Computed values

Formula	System	Functional	Remark	Isotropic ⁷⁵As hyperfine coupling a [MHz]	Axial ⁷⁵As hyperfine coupling b (A∥ = a + 2b) [MHz]
AsGa	silicon–silicon complex ($\mathrm{Si_{As}}$–$\mathrm{Si_{As}}$), charge -1, spin 1/2, about C2v symmetry, nucleus: As with 4 Ga at 2.45 to 2.49 Å, 4.01 Å from the atom with the most spin, mean of 2 alike	r²SCAN on HSE06 geometries	probably depends on the cell's size; the isotropic part lacks core polarization; in a test radical the isotropic part was over 25% off the all-electron value	25.0	18.0